DFT results

Ni3Au3Ag2 (Fmm2) / DFT (r2SCAN) (remark: doubtful) / energy of mixing from Au3Ag and Ni3Ag in the Pmm2 structure: 79.58 meV/atom / Poisson's ratio (Hill average): 0.396 / longitudinal speed of sound in a polycrystal: 3.762 km/s / transverse speed of sound in a polycrystal: 1.563 km/s / elastic Debye temperature: 213.6 K